Computed values

Q: What does HSE give for AgSc2CSn [P4/mmm, #123] (remark: doubtful: it includes the strain energy of another functional's geometry)?
A: The formation energy is -0.38 eV per atom.

Task: estimate the RPA@PBEsol result for Hf3GaC [Pm-3m, #221] (remark: doubtful: it includes the strain energy of another functional's geometry).
Answer: formation energy -0.48 eV per atom

Q: What does LDA give for Ga2Al2NAs3 [P3m1, #156] (remark: doubtful: it includes the strain energy of another functional's geometry)?
A: The formation energy is -0.32 eV per atom.

Task: estimate the HSE result for Ba2SeH2 [I4/mmm, #139].
Answer: formation energy -1.23 eV per atom

Task: estimate the MACE-MPA-0 (machine-learned potential) result for MgNbCo4Ga2 [P4/mmm].
Answer: formation energy -0.24 eV per atom

Task: estimate the rVV10 result for PbWS2Se2 [C2/m, #12].
Answer: formation energy -0.32 eV per atom

Q: What does HSE give for Sb2B2P3As [P3m1, #156]?
A: The formation energy is 0.05 eV per atom.

Q: What does r2SCAN-L give for Ge2SnSSe2 [Imm2] (remark: doubtful: it includes the strain energy of another functional's geometry)?
A: The formation energy is -0.25 eV per atom.

Task: estimate the r2SCAN+rVV10 result for TiMoS2Te2 [P-6m2, #187] (remark: doubtful: it includes the strain energy of another functional's geometry).
Answer: formation energy -0.84 eV per atom

Q: What does r²SCAN give for VC [P63/mmc, #194] (relaxed from the NiAs structure type)?
A: The formation energy is -0.36 eV per atom.
In experiments on VC (NaCl type, Fm-3m), the formation enthalpy is -0.527 eV/atom (298 K).

Task: estimate the PET-MAD-S 1.6 (machine-learned potential) result for La4Li4SiGe3 [C2].
Answer: formation energy -0.54 eV per atom

Task: estimate the PET-OMat-S+D3(BJ) (machine-learned potential) result for LaScH2I4 [C2/m, #12].
Answer: formation energy -1.40 eV per atom

Q: What does GGA-PBEsol give for LiAlW2O8 [P-3m1]?
A: The formation energy is -2.35 eV per atom.

Task: estimate the HSE result for Cu2HgSnTe4 [I-42m, #121] (remark: doubtful: it includes the strain energy of another functional's geometry).
Answer: formation energy -0.27 eV per atom

Task: estimate the HSE result for CoNi2Ag3Pt6 [Pm, #6] (remark: doubtful: it includes the strain energy of another functional's geometry).
Answer: formation energy -0.12 eV per atom

Q: What does r²SCAN give for In4Al3NP6 [R3m, #160]?
A: The formation energy is -0.41 eV per atom.